[HSE12s] TaFeIr2 [I-4m2] (remark: not the ground state): computed bandgap = 0.00 eV
[GGA-PBEsol] Cu5Mo [No. 65]: computed bandgap = 0.00 eV